substitutional Ga on the Si site near the interface of SiO2 on the polar faces of Al0.25Ga0.75N, 5.8 Å into the amorphous SiO2 from interface 2, the N face, (000-1), of Al0.25Ga0.75N against SiO2, at a site bonded to 4 O
functional: HSE
remark: one site in one model; includes a wider rearrangement of the stack; involves a charge at which the stack's own anions bond to each other; not converged with the cell's size; this method missed its lab check
+2/+1 CTL relative to the Al0.25Ga0.75N VBM: 0.59 eV
energy from the +2/+1 defect transition level up to the Al0.25Ga0.75N CBM: 3.13 eV
(+2/+1) charge transition level above the VBM of amorphous SiO2: 1.42 eV
(+2/+1) charge transition level below the CBM of amorphous SiO2: 6.05 eV

substitutional Ga on the Si site near the interface of Si3N4 on the polar faces of Al0.25Ga0.75N, 2.8 Å into the amorphous Si3N4 from interface 2, the N face, (000-1), of Al0.25Ga0.75N against Si3N4, at a site bonded to 4 N
functional: r²SCAN
remark: one site in one model; a metastable level in HSE06; involves a charge at which the stack's own anions bond to each other; not converged with the cell's size; the same calculation in HSE06 missed its lab check
+1/0 CTL relative to the Al0.25Ga0.75N VBM: 1.34 eV